Calculated properties

Crystal & System & Theory & Work function φ [eV] \\
\hline
B19 MoRh & (001) surface plane, 19.1 Å slab & PBEsol & 4.94 \\